First-principles data

1. HZO (No. 7), lanthanum–silicon defect pair (La_Hf–Si_Hf), chemically ordered alloy: HSE06 hybrid DFT (remark: the host may rearrange around La_Hf–Si_Hf(+1)) charge-state transition level (0/+1) referenced to the VBM 0.60 eV, charge-state transition level (0/+1) under the CBM 4.98 eV
2. In(SeO3)(OH) (No. 2): r2SCAN meta-GGA volume per atom 13 Å3/atom
3. Zr4CO (1 0 -1) surface (No. 10), outermost layer Zr, subsurface O: r2SCAN meta-GGA work function Φ 2.9 eV
4. theta-alumina, magnesium–vacancy defect pair (Mg_Al–V_O): r2SCAN meta-GGA binding energy of the complex (positive means attraction) for Mg_Al (q = -1) + V_O (q = +2) → (Mg_Al–V_O) (q = +1) 1.30 eV, binding energy of the complex (positive means attraction) for Mg_Al (q = -1) + V_O (q = 0) → (Mg_Al–V_O) (q = -1) 0.39 eV
5. VCr2AlB4 (0 1 0) surface (No. 47), outermost layer AlB4, subsurface VCr2: r2SCAN meta-GGA work function Φ 4.9 eV
6. FeVO4·H2O (0 1 0) surface (No. 2), outermost layer H (out of OH), subsurface O, H, O (out of OH) and Fe, from the bulk band edges: r²SCAN+U ionization potential (IP) 7.0 eV
7. germanium difluoride (0 0 1) surface (No. 19), outermost layer F, subsurface Ge: r²SCAN+rVV10 change in distance of the outermost F atoms from the slab midplane on relaxation -0.44 Å
8. Tl3SbS3 (No. 160), chlorine dopant on a sulfur site: r²SCAN+rVV10 with HSE06 band edges unpaired electron number in the q = +1 state 0.00, unpaired electron number in the q = 0 state 1, unpaired electron number in the q = -1 state 0.00